{"compound": "Mo native oxide, modeled as a-MoO3 with 4.1 OH/nm²", "system": "reaction MoCp2H2 → MoH(C5H5)2* + H* (MoCp2H2 = bis(cyclopentadienyl)dihydridomolybdenum), 1.46 nm² slab cell, gas phase at 10 Pa", "method": "transition-state theory on HSE06-D3(BJ)//r2SCAN+rVV10", "remark": "r2SCAN+rVV10 missed its lab check on sticking probabilities; one patch of a glass that a learned potential made; the path was followed in a higher electronic state; with estimated vibrations", "Arrhenius activation energy for reaction from the adsorbed state (250 °C) [eV]": 1.56, "log10 of the first-order rate constant for reaction of the adsorbed species, in s⁻¹, at 250 °C": -1.2, "log10 of the rate constant of the reverse reaction in s⁻¹ at 250 °C": 11.1, "log10 of the forward turnover frequency in s⁻¹ at 250 °C, neglecting the reverse reaction": -1.2}
{"compound": "adsorbate-free W(110)", "system": "C atom (in C2H4O; bonded to O and C, and to 3 W of the surface) of reacted acetic acid (split into C2H4O (on W) and O (on W)), at a coverage of 0.88/nm²", "method": "r2SCAN+rVV10", "remark": "other products may be lower", "d_C-O [Å]": 1.50, "d(C–C) [Å]": 1.50, "closest C–W contact distance to the surface [Å]": 2.10, "largest C(adsorbate)–W(surface) bond distance [Å]": 2.44, "perpendicular height above the outermost heavy atom of the adsorbate-free substrate [Å]": 1.6}
{"compound": "gas-phase reaction Si(CH3)3(OC(CH3)(CHC(CH3)(O))) → Hacac + Si(CH2)(CH3)2", "system": "Hacac: acetylacetone (enol)", "method": "ωB97M(2)//PBE0-D3(BJ)", "remark": "not checked against measurements", "molar reaction enthalpy at 298 K [kJ/mol]": 270.0}
{"compound": "atomic O adsorbed on TiN(111), with a full layer of O in the places of the next N", "system": "surface coverage 1.08 /nm²", "method": "vdW-DF2", "remark": "not checked against measurements; an idealized termination; a bond of the surface opens", "adsorbate binding energy Eb (more negative = stronger binding) [eV]": -6.13, "Ead referenced to 0.5 O2 [eV]": -3.44}
{"compound": "polar o-ZrO2 co-doped on the cation sublattice with Ba (6.25%) and W (6.25%)", "system": "fully relaxed, single Zr28Ba2W2O64 SQS", "method": "r2SCAN+rVV10", "average Bader charge of Ba [e]": 1.55, "average Bader charge of Zr [e]": 2.68, "average Bader charge of W [e]": 3.12, "average Bader charge of O [e]": -1.32}
{"compound": "BuOH adsorbed on hydroxylated monoclinic ZrO2(-111), with 4.5 bridging OH per nm²", "system": "undissociated, 0.75 molecules/nm²", "method": "rev-vdW-DF2//r2SCAN+rVV10", "remark": "not checked against measurements; a bond of the surface opens", "adsorbate binding energy Eb (more negative = stronger binding) [eV]": -1.34}
{"compound": "initially bare wurtzite ZnO(10-10), after replacing 0.7 O per nm² by 2 Br each", "system": "reaction O(surface) + 2 HBr(g) → 2 Br(surface) + H2O(g), 1.34 nm² cell", "method": "rev-vdW-DF2//r2SCAN+rVV10", "remark": "not checked against measurements", "cumulative average reaction energy up to this coverage, starting from zero [eV]": -2.50}
{"compound": "CH3C(O)2CHC(CH3)O(ads) on Ru(10-11)", "method": "optB88-vdW//rev-vdW-DF2", "remark": "the same calculation in rev-vdW-DF2 missed its lab check", "formation energy referenced to gas-phase CH4, H2O and H2 [eV]": 3.14}
{"compound": "GaN in the NaCl (B1) structure containing 25% calcium and 12.5% tantalum on the metal sites", "system": "fully relaxed, single Ga30Ca12Ta6N48 SQS", "method": "HSE06 on r2SCAN+rVV10 geometries", "remark": "this method missed its lab check", "theoretical VBM–CBM gap (counting any defect levels) [eV]": 2.53}
{"compound": "beta-Si3N4", "system": "O–Mg complex (O_N–Mg_Si), Cs-symmetric defect, net charge -1", "method": "PBEsol at r2SCAN's lattice", "average O–Si bond length over 2 bonds to the defect O [Å]": 1.688}
{"compound": "surface formed by adsorbing HCl on bare rutile TiO2(110) at an areal density of 7.8 nm⁻²", "system": "surface unit cell of 1.15 nm²", "method": "r2SCAN+rVV10", "remark": "a rebuilt layer, which a real surface needn't reach; from a provisional projection; sensitive to the slab's thickness", "mean H-O ICOHP for added H bonded to 1 O [eV]": -8.65, "mean ICOBI per H–O bond, added H with 1 O neighbours": 0.68}
{"compound": "NH3* → NH2* + H* on Ir(111) precovered with 5.8 NH/nm²", "system": "1.03 nm² surface supercell", "method": "harmonic transition-state theory on RPBE//rev-vdW-DF2", "log10 of the forward rate constant in s⁻¹ at 200 °C": 2.9, "log10 of the forward rate constant in s⁻¹ at 300 °C": 4.6, "log10 of the forward rate constant in s⁻¹ at 400 °C": 5.8, "base-10 logarithm of the per-site reverse rate constant in s⁻¹ at 300 °C and unit coverages": 8.4, "log10 γ (reaction probability per gas-phase collision with the surface, no blocking by the layer, 300 °C)": -11.6}
{"compound": "CaCd2", "space_group": "Imma, #74", "system": "r2SCAN-optimized geometry with lattice parameters a < b < c", "method": "LAK", "ballistic-limit conductance per cross-sectional area, current crossing the (111) plane [×10¹⁵ S/m²]": 0.506}
{"compound": "breaking of the Si-N bond by OH⁻(aq) in SiN_x modeled as the cluster Si(NHSiH3)3-NH2", "system": "3 added explicit waters, c(etchant) = 1 mol/L, along the associative path", "method": "ωB97M-V/SMD//B3LYP-D4", "remark": "this method missed its lab check; in ωB97M-V/SMD it lies below a neighboring minimum, so is no barrier from that side", "relative Gibbs energy of TS3 (Si-N scission and H transfer, 25 °C, separated reactants = 0) [kJ/mol]": 12.9}
{"compound": "amorphous SiO_x (x = 1.75) in a supercell of composition Si40O70", "system": "one H2O molecule", "method": "transition-state theory on rev-vdW-DF2 on r2SCAN+rVV10 geometries", "remark": "not checked against measurements; the glass is a bond-switching model; uncertain by an order of magnitude or more; a real film may be far more permeable", "median log10 gas permeability over 5 cells (mol·m⁻¹·s⁻¹·Pa⁻¹, dilute limit, 200 °C)": -21.0, "median log10 gas permeability over 5 cells (mol·m⁻¹·s⁻¹·Pa⁻¹, dilute limit, 400 °C)": -19.3, "median log10 gas permeability over 5 cells (mol·m⁻¹·s⁻¹·Pa⁻¹, dilute limit, 900 °C)": -17.4}
{"compound": "BaSnO3 perovskite", "system": "(111) epilayer with -2% biaxial strain, sp. gr. C2/c", "method": "LDA", "remark": "not checked against measurements; its symmetry isn't settled", "theoretical VBM–CBM gap [eV]": 1.56}